Q: What does r2SCAN+rVV10 give for AlHg2AgTe4 (I-42m)?
A: The silver electric field gradient (Vzz) is 3.71 ×10²¹ V/m², the asymmetry parameter of the electric field gradient at Ag is 0.00, the aluminum electric field gradient (Vzz) is 0.18 ×10²¹ V/m², the asymmetry parameter of the electric field gradient at Al is 0.00, the magnitude of CQ(Al) is 0.637 MHz and the Al NQR frequency ν_NQR (highest line) is 0.191 MHz.

Task: estimate the r²SCAN result for Pb3Zr5P (P63/mcm).
Answer: lead electric field gradient (Vzz) -28.2 ×10²¹ V/m², asymmetry parameter of the electric field gradient at Pb 0.93, phosphorus electric field gradient (Vzz) 0.65 ×10²¹ V/m² and asymmetry parameter of the electric field gradient at P 0.00

Q: What does r²SCAN give for Cu2PtGa (P4/mmm)?
A: The copper electric field gradient (Vzz) is -4.07 ×10²¹ V/m², the asymmetry parameter of the electric field gradient at Cu is 0.95, the magnitude of CQ(Cu) is 21.6 MHz, the Cu NQR frequency ν_NQR (highest line) is 12.4 MHz, the gallium electric field gradient (Vzz) is 4.18 ×10²¹ V/m² and the asymmetry parameter of the electric field gradient at Ga is 0.00.

Task: estimate the r²SCAN result for sodium metatantalate (NaTaO3) (Cmcm).
Answer: tantalum electric field gradient (Vzz) 0.70 ×10²¹ V/m², asymmetry parameter of the electric field gradient at Ta 0.43, magnitude of CQ(Ta) 53.8 MHz and Ta NQR frequency ν_NQR (highest line) 11.3 MHz

Task: estimate the r²SCAN result for Ni2ScCaAs2 (P63/mmc).
Answer: arsenic electric field gradient (Vzz) 4.09 ×10²¹ V/m², asymmetry parameter of the electric field gradient at As 0.00, magnitude of CQ(As) 30.8 MHz and As NQR frequency ν_NQR (highest line) 15.4 MHz

Task: estimate the r²SCAN result for CuNi3Ge (Cmcm).
Answer: copper electric field gradient (Vzz) -3.25 ×10²¹ V/m², asymmetry parameter of the electric field gradient at Cu 0.11, magnitude of CQ(Cu) 17.3 MHz, Cu NQR frequency ν_NQR (highest line) 8.65 MHz, germanium electric field gradient (Vzz) -2.28 ×10²¹ V/m² and asymmetry parameter of the electric field gradient at Ge 0.33

Q: What does r2SCAN+U give for Rb2NpO4 (I4/mmm)?
A: The rubidium electric field gradient (Vzz) is -1.37 ×10²¹ V/m², the asymmetry parameter of the electric field gradient at Rb is 0.00, the magnitude of CQ(Rb) is 4.42 MHz and the Rb NQR frequency ν_NQR (highest line) is 2.21 MHz.

Q: What does r²SCAN give for Y4ON3 (Pm-3m)?
A: The oxygen electric field gradient (Vzz) is 0.00 ×10²¹ V/m², the nitrogen electric field gradient (Vzz) is -0.63 ×10²¹ V/m², the asymmetry parameter of the electric field gradient at N is 0.00, the magnitude of CQ(N) is 0.312 MHz and the N NQR frequency ν_NQR (highest line) is 0.234 MHz.

Q: What does r²SCAN give for Sn3PtSr (I4mm)?
A: The strontium electric field gradient (Vzz) is 1.48 ×10²¹ V/m², the asymmetry parameter of the electric field gradient at Sr is 0.00, the magnitude of CQ(Sr) is 10.9 MHz and the Sr NQR frequency ν_NQR (highest line) is 1.81 MHz.

Task: estimate the r²SCAN result for AgInO5S (C2/c).
Answer: silver electric field gradient (Vzz) -12.3 ×10²¹ V/m², asymmetry parameter of the electric field gradient at Ag 0.32, indium electric field gradient (Vzz) -32.7 ×10²¹ V/m², asymmetry parameter of the electric field gradient at In 0.16, magnitude of CQ(In) 611 MHz and In NQR frequency ν_NQR (highest line) 102 MHz

Q: What does r²SCAN give for Rh2FeLa6 (P21/c)?
A: The iron electric field gradient (Vzz) is -3.67 ×10²¹ V/m², the asymmetry parameter of the electric field gradient at Fe is 0.41, the rhodium electric field gradient (Vzz) is -9.82 ×10²¹ V/m² and the asymmetry parameter of the electric field gradient at Rh is 0.21.

Q: What does r²SCAN give for MnNiSe2 (P-3m1)?
A: The nickel electric field gradient (Vzz) is 0.78 ×10²¹ V/m², the asymmetry parameter of the electric field gradient at Ni is 0.00, the magnitude of CQ(Ni) is 3.06 MHz, the Ni NQR frequency ν_NQR (highest line) is 1.53 MHz, the manganese electric field gradient (Vzz) is -1.09 ×10²¹ V/m² and the asymmetry parameter of the electric field gradient at Mn is 0.00.

Q: What does r²SCAN give for CaBa3P2N6 (P-3m1)?
A: The nitrogen electric field gradient (Vzz) is -3.97 ×10²¹ V/m², the asymmetry parameter of the electric field gradient at N is 0.47, the magnitude of CQ(N) is 1.96 MHz and the N NQR frequency ν_NQR (highest line) is 1.70 MHz.

Q: What does r²SCAN give for Sc5CP2 (Pbam)?
A: The carbon electric field gradient (Vzz) is 1.87 ×10²¹ V/m², the asymmetry parameter of the electric field gradient at C is 0.40, the phosphorus electric field gradient (Vzz) is -2.79 ×10²¹ V/m² and the asymmetry parameter of the electric field gradient at P is 0.84.

Task: estimate the r²SCAN result for Zn2Pt9Nb (P4/mmm).
Answer: niobium electric field gradient (Vzz) -0.25 ×10²¹ V/m², asymmetry parameter of the electric field gradient at Nb 0.00, magnitude of CQ(Nb) 1.96 MHz, Nb NQR frequency ν_NQR (highest line) 0.327 MHz, zinc electric field gradient (Vzz) 0.39 ×10²¹ V/m² and asymmetry parameter of the electric field gradient at Zn 0.00

Task: estimate the r2SCAN+rVV10 result for BiCaBa (P4/nmm).
Answer: barium electric field gradient (Vzz) -1.27 ×10²¹ V/m², asymmetry parameter of the electric field gradient at Ba 0.00, magnitude of CQ(Ba) 7.26 MHz, Ba NQR frequency ν_NQR (highest line) 3.63 MHz, calcium electric field gradient (Vzz) -0.90 ×10²¹ V/m² and asymmetry parameter of the electric field gradient at Ca 0.00

Q: What does r²SCAN give for Pt3Ge (I4/mcm)?
A: The germanium electric field gradient (Vzz) is -6.89 ×10²¹ V/m², the asymmetry parameter of the electric field gradient at Ge is 0.00, the magnitude of CQ(Ge) is 32.6 MHz and the Ge NQR frequency ν_NQR (highest line) is 5.44 MHz.

Q: What does r²SCAN give for Rh3Zn3Sb (R-3m)?
A: The antimony electric field gradient (Vzz) is 8.51 ×10²¹ V/m², the asymmetry parameter of the electric field gradient at Sb is 0.00, the magnitude of CQ(Sb) is 112 MHz and the Sb NQR frequency ν_NQR (highest line) is 33.5 MHz.

Q: What does r²SCAN give for Pb3InY2 (Cmmm)?
A: The yttrium electric field gradient (Vzz) is 1.62 ×10²¹ V/m², the asymmetry parameter of the electric field gradient at Y is 0.36, the indium electric field gradient (Vzz) is 11.0 ×10²¹ V/m², the asymmetry parameter of the electric field gradient at In is 0.21, the magnitude of CQ(In) is 206 MHz and the In NQR frequency ν_NQR (highest line) is 34.2 MHz.

Q: What does r²SCAN give for OsMgYb2O6 (R-3)?
A: The magnesium electric field gradient (Vzz) is 0.68 ×10²¹ V/m², the asymmetry parameter of the electric field gradient at Mg is 0.05, the magnitude of CQ(Mg) is 3.27 MHz, the Mg NQR frequency ν_NQR (highest line) is 0.981 MHz, the oxygen electric field gradient (Vzz) is 5.35 ×10²¹ V/m² and the asymmetry parameter of the electric field gradient at O is 0.42.

Q: What does r²SCAN give for NiCeP2 (I-4m2)?
A: The nickel electric field gradient (Vzz) is 1.45 ×10²¹ V/m², the asymmetry parameter of the electric field gradient at Ni is 0.00, the magnitude of CQ(Ni) is 5.69 MHz, the Ni NQR frequency ν_NQR (highest line) is 2.84 MHz, the phosphorus electric field gradient (Vzz) is 7.79 ×10²¹ V/m² and the asymmetry parameter of the electric field gradient at P is 0.20.

Q: What does r2SCAN+rVV10 give for K4Y3ScS8 (R-3m)?
A: The yttrium electric field gradient (Vzz) is 2.29 ×10²¹ V/m², the asymmetry parameter of the electric field gradient at Y is 0.24, the scandium electric field gradient (Vzz) is 0.43 ×10²¹ V/m², the asymmetry parameter of the electric field gradient at Sc is 0.00, the magnitude of CQ(Sc) is 2.29 MHz and the Sc NQR frequency ν_NQR (highest line) is 0.491 MHz.

Task: estimate the r²SCAN result for Y3Mg3Rh2Ag (P-62m).
Answer: rhodium electric field gradient (Vzz) 6.50 ×10²¹ V/m², asymmetry parameter of the electric field gradient at Rh 0.00, silver electric field gradient (Vzz) 4.76 ×10²¹ V/m² and asymmetry parameter of the electric field gradient at Ag 0.00

Task: estimate the r2SCAN+rVV10 result for In2TlK3Cl6 (C2/m).
Answer: thallium electric field gradient (Vzz) -1.60 ×10²¹ V/m², asymmetry parameter of the electric field gradient at Tl 0.02, indium electric field gradient (Vzz) -0.59 ×10²¹ V/m², asymmetry parameter of the electric field gradient at In 0.02, magnitude of CQ(In) 11.1 MHz and In NQR frequency ν_NQR (highest line) 1.85 MHz